Calculated properties

GGA-PBEsol predicts that K2Al2SeSTe2 (C2, No. 5) (remark: doubtful: the cell and its end members may not have kept one structure) has an E_mix (ref. KAlSTe and KAlSeTe, both I212121) of -1.263 meV atom⁻¹.